{"compound": "CoO8Sr4Ti", "space_group": "No. 65", "system": "under 4 GPa pressure", "method": "PBEsol", "theoretical band-gap energy [eV]": 0.00}